Q: What does optB86b-vdW on r2SCAN geometries give for Nb impurity in Ru2Al3 (space group I4/mmm, no. 139) (rich limits set by the pure elements or spontaneous vacancies, ignoring other compounds) (remark: the same calculation in r2SCAN missed its lab check; this route is in doubt)?
A: The Q (V_Ru mechanism, equilibrium, Ru-rich, from the most stable site) is 7.90 eV, the equilibrium activation energy for diffusion by the Al vacancy mechanism, relative to its most stable site (Ru-rich limit) is 2.95 eV, the equilibrium activation energy for diffusion by the Ru vacancy mechanism, relative to its most stable site (Al-rich limit) is 3.54 eV and the Q (V_Al mechanism, equilibrium, Al-rich, from the most stable site) is 4.16 eV.